According to HSE06, Zn₂Cd₂SSeTe₂ (Amm2, #38) (remark: doubtful: it includes the strain energy of another functional's geometry) has an alloy formation enthalpy from the Amm2 parent compounds Cd₄SSeTe₂ and Zn₄SSeTe₂ of 12.18 meV atom⁻¹.